Calculated properties

When a single Ir atom adsorbed at an A-type, square-microfaceted step of Ti(0001) is calculated with DFT (PBEsol) (remark: the same calculation in r2SCAN+rVV10 missed its lab check on barriers; the adatom is metastable, as it's lower once it enters or rearranges the surface; the program warned about an electronic state), the terrace hopping barrier, upper terrace is 0.365 eV, the activation energy for hopping down over the step edge, starting at the upper edge is 0.611 eV and the energy barrier for an adatom at the upper step edge to descend by exchange with a step-edge atom is 0.370 eV. We ran DFT (PBEsol) on isolated Pd(ads) at step B (triangular microfacet) of Ru(0001) (remark: the same calculation in r2SCAN+rVV10 missed its lab check on barriers) and found that its terrace hopping barrier, upper terrace is 0.209 eV, its step-edge diffusion barrier (hopping along the step's foot) is 0.536 eV, its activation energy for hopping down over the step edge, starting at the upper edge is 0.586 eV, its Ehrlich–Schwoebel barrier for hopping (step-descent saddle energy minus terrace saddle energy) is 0.402 eV, its energy barrier for an adatom at the upper step edge to descend by exchange with a step-edge atom is 1.178 eV and its ES barrier for descent by exchange, E_saddle(step) − E_saddle(terrace) is 0.993 eV. We ran r2SCAN+rVV10 on a single Sb adatom at a B step (with a triangular microfacet) of Ir(111) (remark: this method missed its lab check on barriers; the program warned about an electronic state) and found that its terrace hopping barrier, upper terrace is 0.340 eV, its step-edge diffusion barrier (hopping along the step's foot) is 0.690 eV, its activation energy for hopping down over the step edge, starting at the upper edge is 0.617 eV and its Ehrlich–Schwoebel barrier for hopping (step-descent saddle energy minus terrace saddle energy) is 0.108 eV. We ran RPBE on a single Pt adatom at a B step (with a triangular microfacet) of Ag(111) (remark: the same calculation in r2SCAN+rVV10 missed its lab check on barriers; the adatom is metastable, as it's lower once it enters or rearranges the surface) and found that its terrace hopping barrier, upper terrace is 0.045 eV, its step-edge diffusion barrier (hopping along the step's foot) is 0.446 eV, its activation energy for hopping down over the step edge, starting at the upper edge is 0.713 eV, its Ehrlich–Schwoebel barrier for hopping (step-descent saddle energy minus terrace saddle energy) is 0.587 eV, its energy barrier for an adatom at the upper step edge to descend by exchange with a step-edge atom is 0.006 eV and its ES barrier for descent by exchange, E_saddle(step) − E_saddle(terrace) is -0.120 eV.